Computed values

Task: estimate the LAK on r2SCAN geometries result for an O atom (bonded to 1 In, 2 Ga and 1 Zn; 3.75 Å from the defect) at an O vacancy (charge +2; the missing O was bonded to 1 In, 1 Ga and 1 Zn; nearest metals In at 2.1 Å, Zn at 2.2 Å, Ga at 2.4 Å, Zn at 2.9 Å and Zn at 3.0 Å) in amorphous-phase InGaZnO4 (remark: such values missed their lab check; a learned potential made the glass).
Answer: ¹⁷O quadrupole coupling C_Q (eQV_zz/h) -4.22 MHz